With r2SCAN+rVV10, we obtain for Sc$_5$CoAg$_4$ (110) in P4/mmm (film thickness 9.2 Å) a surface formation energy of 1.49 J/m2.
With HSE06 hybrid DFT, we obtain for SrMgAu$_5$ (100) in I-4m2 (film thickness 14.3 Å) (remark: doubtful: it includes the strain energy of another functional's geometry) a surface formation energy of 0.87 J/m2.
With r2SCAN meta-GGA, we obtain for La$_5$IrGa$_2$ (100) in Pbam (film thickness 15.8 Å) a surface formation energy of 0.75 J/m2.
Calculations on the (001) surface of MnSb2 in Pa-3 (9.7 Å film) with DFT (PBEsol) yield a surface formation energy of 0.31 J/m2.
With r2SCAN meta-GGA, we obtain for CuBiS$_2$ (11-20) in R-3m (film thickness 6.3 Å) a surface formation energy of 0.42 J/m2.
With r2SCAN meta-GGA, we obtain for Sc$_2$Pt$_2$Ga (100) in Immm (film thickness 4.2 Å) a surface formation energy of 1.58 J/m2.
With r2SCAN meta-GGA, we obtain for the (11-20) surface of PbTe in P63/mmc (11.2 Å film) a surface formation energy of 0.37 J/m2.
Calculations on the (010) surface of Cd3ZnS3Te in Cm (10.3 Å film) with DFT-LDA (remark: doubtful: it includes the strain energy of another functional's geometry) yield a surface formation energy of 0.37 J/m2.
Calculations on cesium tribromide (010) in Pnma (film thickness 16.4 Å) with r2SCAN meta-GGA yield a surface formation energy of 0.08 J/m2.
With r2SCAN+SOC, we obtain for IrIn$_3$ (110) in Pnma (film thickness 8.3 Å) (remark: doubtful: it includes the strain energy of another functional's geometry) a surface formation energy of 0.89 J/m2.
Calculations on VNi$_5$ (110) in C2/m (film thickness 12.5 Å) with DFT-LDA (remark: doubtful: it includes the strain energy of another functional's geometry) yield a surface formation energy of 3.51 J/m2.
Calculations on AuCu$_2$Sn$_3$ (11-20) in R-3 (film thickness 3.6 Å) with optB88-vdW (remark: doubtful: it includes the strain energy of another functional's geometry) yield a surface formation energy of 0.84 J/m2.
With GAM, we obtain for Ca$_3$RhCu (001) in Pmmn (film thickness 19.4 Å) a surface formation energy of 0.66 J/m2.
With HSE06 hybrid DFT, we obtain for Ti$_2$As (001) in Pnma (film thickness 16.3 Å) (remark: doubtful: it includes the strain energy of another functional's geometry) a surface formation energy of 1.86 J/m2.
Calculations on RuCo$_3$ (11-20) in P-6m2 (film thickness 7.7 Å) with DFT-LDA (remark: doubtful: it includes the strain energy of another functional's geometry) yield a surface formation energy of 3.24 J/m2.
Calculations on Ti$_6$SnSb$_2$ (10-10) in P-62m (film thickness 6.2 Å) with r2SCAN meta-GGA yield a surface formation energy of 1.59 J/m2.
With r2SCAN+D3(BJ), we obtain for the (100) surface of Mg7InSn2 in I4/mmm (7.2 Å film) a surface formation energy of 0.79 J/m2.
Calculations on the (100) surface of GaP in P42/mnm (13.3 Å film) with DFT-LDA (remark: doubtful: it includes the strain energy of another functional's geometry) yield a surface formation energy of 0.65 J/m2. In experiments on GaP (F-43m), the surface energy is 2.6 J/m² (single crystal, (100) face, indentation bend fracture).
Calculations on Co$_4$Cu$_3$ (11-20) in R-3m (film thickness 4.9 Å) with MEAM (force field) yield a surface formation energy of 1.78 J/m2.
With HSE06 hybrid DFT, we obtain for La$_3$Ir$_2$PtSn$_3$ (10-10) in P-62m (film thickness 13.0 Å) (remark: doubtful: it includes the strain energy of another functional's geometry) a surface formation energy of 1.13 J/m2.
Calculations on the (100) surface of NaAlI4 in I-4 (14.3 Å film) with HSE06 hybrid DFT yield a surface formation energy of 0.02 J/m2.
Calculations on HfTiMnRh (110) in P4mm (film thickness 6.5 Å) with DFT (PBEsol) yield a surface formation energy of 2.47 J/m2.
Calculations on the (11-20) surface of Cd4ZnS5 in R3m (8.1 Å film) with DFT-LDA (remark: doubtful: it includes the strain energy of another functional's geometry) yield a surface formation energy of 0.55 J/m2.
Calculations on the (10-10) surface of CsSnBi in P63mc (15.8 Å film) with N12 (remark: doubtful: it includes the strain energy of another functional's geometry) yield a surface formation energy of 0.33 J/m2.